Computed values

optPBE-vdW gives Lu2ZnGe2 (space group Immm) an average volume per atom of 20 Å³ per atom. r2SCAN predicts that CaMgTeSO<sub>8</sub> (space group P3m1, trigonal) has an average volume per atom of 14 Å³ per atom. PBEsol gives Rh<sub>2</sub>Ni<sub>3</sub> (space group Immm, orthorhombic) ((001)-plane biaxial strain: -0.75%) an average volume per atom of 12 Å³ per atom. r2SCAN predicts that Ba<sub>4</sub>Mg<sub>4</sub>AsP<sub>3</sub>O<sub>2</sub> (space group Amm2, orthorhombic) ((010)-plane biaxial strain: -3%) has an average volume per atom of 21 Å³ per atom. SevenNet-0 (machine-learned potential) gives BaPbTiSe<sub>4</sub> (space group P2<sub>1</sub>/m, monoclinic) an average volume per atom of 31 Å³ per atom. PBEsol gives GeGa2S4 (space group I-4m2) an average volume per atom of 18 Å³ per atom. r2SCAN predicts that MnBi<sub>2</sub>O<sub>6</sub> (space group P-31m, trigonal) (remark: doubtful: the cell's symmetry or starting geometry may have kept it from a lower structure) has an average volume per atom of 13 Å³ per atom. HSE06 predicts that NaLi<sub>2</sub>AgI<sub>4</sub> (space group Aem2, orthorhombic) has an average volume per atom of 36 Å³ per atom.